DFT results

* nitrogen-for-selenium substitution paired with a neighbouring selenium vacancy within the same selenium sublayer of free-standing 1L 2H-WSe2: r2SCAN+rVV10 (remark: a lower bound, as the guest's own compounds aren't counted; not checked against measurements) formation energy in charge state 0, W-rich conditions, with N in equilibrium with N2 gas 2.38 eV, formation energy in charge state 0, Se-rich conditions, with N in equilibrium with N2 gas 4.00 eV
* substrate-free 1L 2H-MoS2 with one W adatom: hybrid DFT (HSE06) (remark: the same atoms are lower as another defect; not checked against measurements) E_f(q = 0), μ_W = μ(bcc W) 6.03 eV
* Nb_W in freestanding 1L WS2 (2H phase, biaxial strain ε = +4%): hybrid DFT (HSE06) (remark: not checked against measurements) formation energy of the neutral defect, referenced to bcc Nb and bcc W -1.22 eV